compound & system & method & remark & shortest bond length Ga-O [Å] & longest bond length Ga-O [Å] & bond length Ga-Cl (to the adsorbate) [Å] \\
\hline
bare β-Ga$_{2}$O$_{3}$ (010) surface & surface Ga atom (bonded to 3 O, and to Cl of the adsorbate; 0.1 Å above the adsorbate-free surface's top heavy atom; one of 2 alike) beside the adsorbed product of the step TiCl4 → TiCl3* + Cl*, coverage = 0.73/nm2 & r2SCAN+rVV10 & the surface is metastable, as it has a lower form; the product may have lower forms & 1.75 & 1.91 & 2.25 \\